Calculated properties

According to HISS, NiCoZrSi2 (space group I-4m2) ([001] axis strained uniaxially by -2%) has a volume of 13.5 Å³/atom.
At the PET-OMat-S (machine-learned potential) level, RuNbSi (space group P-6m2) (biaxial ε∥ = +3%, (10-10) plane) shows a lowest optical phonon at the zone centre (negative if imaginary) of 107.5 cm⁻¹.